Simulation summary

With DFT-LDA, we obtain for perovskite SrZrO3 with 6 Ca for Sr in 8 formula units (one quasi-random cell, stress-free, space group P21/m, pseudocubic axes a ≤ b ≤ c, single domain at 0 K and fixed strain) (remark: not checked against measurements) a dielectric constant along a between fields of ±1 MV/cm of 44.9, a polarization change ΔP along a under an applied field of 1 MV/cm of 3.88 μC/cm2 and an energy storage density at 1 MV/cm along the a axis of 1.93 J/cm³. With ωB97M-V/SMD//B3LYP-D4, we obtain for Si–O bond cleavage in Si(OH)3-OSi(OH)3 (a cluster model of SiO2) by aqueous F⁻ in the presence of NH4⁺ (associative mechanism, 3 additional explicit waters, preformed etchant complex at 1 mol/L) (remark: this method missed its lab check) a Gibbs energy change ΔG for forming the prereaction complex from the separated reactants at 25 °C of 1.2 kJ/mol, a Gibbs energy of activation Δ‡G for TS1 measured from the isolated reactants (formation of the Si-F bond, 25 °C) of 26.8 kJ/mol, a Gibbs free energy of the intermediate (adduct) relative to the separated reactants at 25 °C of 9.8 kJ/mol, a relative free energy of TS2 at 25 °C (Si-O cleavage, separated reactants taken as zero) of 46.9 kJ/mol and a ΔG of the product complex vs. separated reactants (25 °C) of 23.6 kJ/mol. Calculations on thermally activated ALD of Ru on ruthenium (0001) with a Ru(η⁶-p-cymene)(η⁴-TMM) half-cycle followed by the NH3 half-cycle (doses: 10 Pa for 2 s then 100 Pa for 10 s, with 5 s purges, cymene: p-cymene, tmm: trimethylenemethane) with a mean-field microkinetic model on rev-vdW-DF2 (worse than guessing on published processes) (remark: this model missed its lab check; the model has no sink for the precursor's carbon, so any that stays limits growth; self-limited growth, with solid C favoured) yield a net Ru gain per ALD cycle at a substrate temperature of 400 °C of 0.45 atoms/nm². Calculations on the reaction Ru(tmm)(CO)3 → Ru(tmm)(CO)2* + CO (Ru(tmm)(CO)3 = tricarbonyl(trimethylenemethane)ruthenium) at a full inhibitor layer of acetylacetone (enol) (bound by Hacac + OH* → C5H7O2* + H2O; 3.6 per nm²), less one molecule per cell, on amorphous Al2O3 surface with an OH density of 7.2 nm⁻² (1.11 nm² surface unit cell, gas-phase pressure of 10 Pa) with transition-state theory on ωB97M-V//r²SCAN+rVV10 (remark: not checked against measurements; an unconfirmed saddle; one patch of a glass that a learned potential made; the slab has a lower form; with estimated vibrations) yield a log10 of the surface reaction rate constant relative to the adsorbed state, k in s⁻¹, T = 250 °C of -4.8. With rev-vdW-DF2//r²SCAN+rVV10, we obtain for the etch step (*N)SnF3 + HF(g) + H2O(g) → *NH + H2O(g) + SnF4(g) (HF breaking the last Sn-N back bond, with H2O as the proton's relay; once the site has reacted with 2 HF; Sn in place of the reacting Si atom; the site also has a dative bond to *NH; the site also has a dative bond to *NH2) on β-Si3N4(0001) with 6.0 NH2 and 6.0 NH per nm² (1.50 nm² cell) (remark: not checked against measurements) a coadsorption energy E_coads of both reactant molecules (negative = bound) of -1.22 eV, a relative energy of the separated products (separated reactants = 0) of 1.14 eV, a ΔEr for the most favorable site identified (isolated reactants → isolated products) of 1.01 eV, a reaction energy from separated reactants to adsorbed products of -1.55 eV and a desorption energy E_des of both gas-phase products of 2.69 eV. With r²SCAN+rVV10, we obtain for the reaction NH2* → NH2(g) (desorption of a radical) at a surface C atom on otherwise H-covered 4H-SiC(000-1) (a neighbouring C bears H, 0.98 nm² cell) a length of the C-N bond before it breaks of 1.50 Å. Calculations on the aqueous cleavage of the Ge-H bond of GeH(GeH3)(OH)-H (a cluster model of germanium) by F⁻ (3 further explicit waters, etchant at 1 mol/L, associative path) with PBE0-D3(BJ)/SMD//B3LYP-D4 (remark: this method missed its lab check; the change with temperature is unreliable; rough, as its top isn't a saddle; ωB97M-V's barriers for Ge and SiGe are far above those from measured etch rates) yield a per-bond log10 TST rate (rate in s⁻¹) for 1 M etchant at T = 80 °C of -10.1. Calculations on a free-standing (-111) film of 5 cation layers cut from monoclinic (P21/c) Hf0.5Zr0.5O2 (Hf and Zr in alternate planes, with 3 HCl taken up on each face per 44 Å² cell) with LDA on r²SCAN+rVV10 geometries (remark: not checked against measurements) yield a surface formation energy (mean of both faces, relative to the crystal and free HCl at 0 K) of -0.53 J/m2, an E − E_ref (ref.: bulk monoclinic P21/c with isolated HCl at 0 K) of -146.7 meV per cation and an E_ads per HCl on the clean slab (negative if exothermic) of -1.716 eV. Calculations on the gas-phase dissociative ionization e⁻ + MgCl(NEt2) → Mg(NEt2) + Cl⁺ + 2 e⁻ with r²SCAN-D4//ωB97X-D3(BJ) (remark: not checked against measurements) yield a thermochemical threshold at 0 K of 17.88 eV. With HSE06-D3//r²SCAN+rVV10, we obtain for GaMe3 adsorbed on fluorinated rutile TiO2(110), with 5.2 terminal F and 5.2 bridging F per nm² (intact molecule, surface coverage 0.87 nm^-2) (remark: not checked against measurements; the program warned about an electronic state; the gap nearly closes, so it's sensitive to the cell and method; depends on the slab's thickness; the surface is metastable, as it has a lower form; at best metastable, as a reacted form is lower in r2SCAN+rVV10) a ΔE_ads (negative means binding) of -0.45 eV. Calculations on single Na atom on S-deficient freestanding monolayer 1T-SnS2, with a closest pair of S atoms removed from the top and bottom surfaces with r²SCAN+rVV10 (remark: not checked against measurements) yield a penetration barrier through the sheet from the landing site of 1.48 eV. Calculations on the reaction RuCp2 → Ru(C5H5)* + C5H5* (RuCp2 = bis(cyclopentadienyl)ruthenium) on Cu2O(100) surface bearing 5.6 bridging OH groups per nm², representing the native oxide of copper (1.43 nm² surface unit cell, gas-phase pressure of 10 Pa) with transition-state theory on r²SCAN+rVV10 (remark: this method missed its lab check on sticking probabilities; with estimated vibrations) yield a log10 of the prefactor of the reaction from the adsorbed state in s⁻¹ at 250 °C of 12.8 and a log10 of the surface reaction rate constant relative to the adsorbed state, k in s⁻¹, T = 250 °C of -12.2. Calculations on the gas-phase reaction cyclo[CH(CH3)CH2CH2CH2CH2] → cyclo[CH2CH2CH2CH2CH] + CH3 with RPBE//PBE0-D3(BJ) yield a reaction enthalpy at 298 K of 311.6 kJ/mol. Calculations on monoclinic (P21/c) ZrO2 with La on 6.25% of the cation sites and V on 6.25% of the cation sites (stress-free, one quasi-random Zr28La2V2O64 cell) with r²SCAN+rVV10 yield a mean Born effective charge on La atoms of 4.37 e, a mean Born effective charge on Zr atoms of 5.35 e, a mean Born effective charge on V atoms of 5.44 e and a mean Born effective charge on O atoms of -2.65 e. Calculations on gaseous Zn(SMe)⁻ (singlet, anion of: (methanethiolato)zinc) with ωB97X-D3(BJ) yield a zero-point energy EZP of 1.030 eV, a harmonic frequency of the softest vibrational mode of 97 cm⁻¹ and a largest harmonic wavenumber of 3094 cm⁻¹. Calculations on the elementary step Ir(CH2CHCH2)3* + O* → Ir(CH2CHCH2)2(CH2CHCH)* + OH* on Ir(211) with RPBE//rev-vdW-DF2 (remark: this method puts whole depositions too far uphill) yield a reaction energy relative to isolated adsorbed species, without coadsorbate interactions of -0.36 eV. Calculations on yttrium rhodium silicide (Y2RhSi3) (space group P63/mmc) (r²SCAN geometry) with PBEsol + Boltzmann transport with a constant mean free path (remark: the same calculation in r2SCAN missed its lab check) yield a nH(295 K) from the magnitude of the mean Hall coefficient of 0.809 ×10²² cm⁻³ and a μH/λ at 295 K (mean free path λ in nm) of 2.51 cm²/Vs. Calculations on Cu_In in free-standing monolayer InSe with HSE06 hybrid DFT (remark: such sites, shapes and spins missed their lab check) yield a net spin magnetic moment (q = +2) of 0.0 Bohr magnetons, a shortest Cu–Se bond length, charge state +2 of 2.33 Å, a Bader net charge on copper in charge state +2 of 0.35 e, a net spin magnetic moment (q = +1) of 1 Bohr magnetons, a shortest Cu–Se bond length, charge state +1 of 2.31 Å and a Bader net charge on copper in charge state +1 of 0.51 e. With r²SCAN ΔSCF, we obtain for an In atom (with a share of the trapped electrons; neighbours O at 2.17, 2.18 and 2.28 Å; nearest metal Zn at 2.75 Å; 3.66 Å from the defect) at interstitial H (charge -1; as a hydroxyl; nearest metals Zn at 2.5 Å, Zn at 2.5 Å, Zn at 2.6 Å, Ga at 2.7 Å and In at 2.8 Å) in amorphous In-Ga-Zn oxide (In:Ga:Zn = 1:1:2) (remark: not checked against measurements; a learned potential made the glass; metals trap two of the electrons, and in HSE06 such forms are almost never as stable as charge +1; includes a lasting rearrangement of the glass; without the cell's charged background, about 0.2 eV higher per unit of positive charge) an In 3d binding energy relative to the average for indium in the defect-free film of 0.01 eV. Calculations on the etch step (*Ge)(*GeH)2GeH + H2O(g) + NH3(g) → (*Ge)(*GeH)2Ge(OH) + H2(g) + NH3(g) (H2O replacing H, with NH3 as the proton's relay) on Ge(110), with one H on each top Ge atom (1.36 nm² cell) with HSE06-D3(BJ)//r²SCAN+rVV10 with a CCSD(T) cluster correction (remark: not checked against measurements) yield a coadsorption energy E_coads of both reactant molecules (negative = bound) of -0.52 eV, a relative energy of the separated products (separated reactants = 0) of 0.05 eV, a reaction energy from separated reactants to adsorbed products of -0.25 eV and a desorption energy E_des of both gas-phase products of 0.30 eV. Calculations on the gas-phase dissociative ionization e⁻ + TiH3Cl → TiH3⁺ (rearranged) + Cl + 2 e⁻ with PBE0-D3(BJ)//ωB97X-D3(BJ) (remark: not checked against measurements) yield a thermochemical threshold at 0 K of 11.44 eV. With HSE06 hybrid DFT, we obtain for interstitial H near the interface of Al2O3 on As-terminated In0.5Ga0.5As(001) (d = 1.2 Å into In0.5Ga0.5As from interface #2, lower As-term. In0.5Ga0.5As(001) face/Al2O3, CN = 1 (As) for q = +1, CN = 1 (As) for q = -1) (remark: one site in one model; a metastable level; includes a wider rearrangement of the stack; this method missed its lab check) a defect transition level above the valence band of In0.5Ga0.5As for charge 0 → -1, without lattice relaxation after the transition of 0.72 eV, a relaxation energy after the vertical transition from charge 0 to -1 of 0.44 eV, a defect transition level above the valence band of In0.5Ga0.5As for charge -1 → 0, without lattice relaxation after the transition of -0.19 eV, a relaxation energy after the vertical transition from charge -1 to 0 of 0.47 eV and a ΔQ (0/-1) of 7.1 amu^½ Å. Calculations on the reactant complex (RC) for the insertion reaction PtCl2(CO)2 + SiCl2 → Pt(SiCl3)Cl(CO)2 in the gas phase (singlet state) with ωB97X-D3(BJ) yield a S − ΣS(free reactants) at 298 K, 1 bar of -159.0 J/(mol K) and a Hirshfeld charge of the first reactant fragment of 0.24 e. Calculations on one Ag atom on unsupported monolayer h-BN with a four-atom pore (one N and its three neighbours missing) with r²SCAN+rVV10 (remark: not checked against measurements; leaving the opening costs more) yield a penetration barrier through the sheet from the landing site of 0.04 eV.